We ran PBEsol on Ag1 Cu1 Ga2 Se3 Te1 (space group P1, triclinic) and found that its aggregate shear-wave velocity VS is 2.004 km s⁻¹ and its ΘD (elastic) is 231.5 K.
We ran r2SCAN+SOC on Au9 Mg2 Zn1 (space group P4/mmm, tetragonal) (remark: doubtful) and found that its DOS within ~0.4 eV of EF is 0.289 states/eV per atom.
We ran LDA on Al3 As5 B1 Ga1 (space group R3m, rhombohedral) (remark: doubtful: it includes the strain energy of another functional's geometry) and found that its formation energy from the elements is -0.21 eV/atom.
We ran LAK on Ga substituting for Sn in Nb6IrSn (space group Pm-3) (1 in 4) and found that its DOS within ~0.4 eV of EF is 0.901 states/eV per atom.
We ran r2SCAN0 on Al1 Ga2 In3 Sb6 (space group P-4m2, tetragonal) and found that its calculated largest energy gap near the Fermi level is 1.507 eV and its calculated gap between the highest occupied and lowest unoccupied levels is 1.507 eV.
When Hf substituting for Ti in TiTaW4 (space group Cmmm) (1 in 6) is calculated with r2SCAN, the DOS within ~0.4 eV of EF is 0.680 states/eV per atom.
We ran r2SCAN+rVV10 on Fe1 Mn4 Ni5 (space group P4/mmm, tetragonal) and found that its DOS within ~0.2 eV of EF is 0.587 states/eV per atom, its spin polarization P close to the Fermi level is -50.18 % and its maximum local spin moment is 3.824 μ_B.
When Ge2 Ni3 Zr1 (space group P63/mmc, hexagonal) is calculated with MS-PBEl (remark: doubtful: it includes the strain energy of another functional's geometry), the formation energy from the elements is -0.59 eV/atom.
When a neutral Rh vacancy in Ca2RhAgN (space group P4/mmm) (30-atom cell, from the pure elements) is calculated with PET-OMAD-S (machine-learned potential), the formation enthalpy is 2.35 eV.
We ran PBEsol on a neutral O vacancy (VO) (site 2 of 4) in Mg2 O3 Zn1 (space group Cmmm, orthorhombic) (48-atom cell) and found that its calculated largest energy gap near the Fermi level is 1.986 eV and its calculated gap between the highest occupied and lowest unoccupied levels is 1.986 eV.
We ran r2SCAN on neutral Au on the Y site (AuY) in Au3 Ga4 Pd1 Y2 (space group P-4m2, tetragonal) (30-atom cell) and found that its mean outward relaxation of the nearest neighbours around the defect is 0.007 Å and its maximum atomic displacement in the host lattice is 0.121 Å.
When S at the O position (SO) (site 3 of 4) in hexagonal YInO3 (space group P63cm, hexagonal) (1 in 18) is calculated with HSE06, the lattice parameter a is 6.326 Å, the c lattice constant is 12.59 Å, the average of the 4 shortest interatomic distances from the doping site is 2.559 Å and the relative change in mean atomic volume is 3.870 %.
When Sb1 Se1 Te1 (space group C2/m, monoclinic) is calculated with r2SCAN, the lattice parameter a is 14.46 Å, the lattice parameter b is 4.223 Å and the c lattice constant is 6.897 Å.
We ran r2SCAN+SOC on In at the Ge position (InGe) (site 2 of 2) in C3 Ge2 Si3 (space group Pm, monoclinic) (1 in 8) and found that its DOS within ~0.4 eV of EF is 0.113 states/eV per atom.
We ran PET-OMat-S (machine-learned potential) on Al3 Ti2 (space group P4/m, tetragonal) and found that its formation energy from the elements is -0.43 eV/atom.
We ran HSE06 on Zn at the Co position (ZnCo) in Al2 Co1 Ni2 Pt1 (space group P4mm, tetragonal) (1 in 4) and found that its DOS within ~0.4 eV of EF is 0.326 states/eV per atom, its spin polarization P close to the Fermi level is -4.96 %, its net spin magnetic moment per cell is 5.912 μ_B and its maximum local spin moment is 1.943 μ_B.